We ran Stillinger-Weber (force field) on CdS$_{3}$Zn$_{2}$ (Cmc2$_{1}$) and found that its excess enthalpy over a mechanical mixture of P63mc CdS and P63mc ZnS is 10.22 meV atom⁻¹.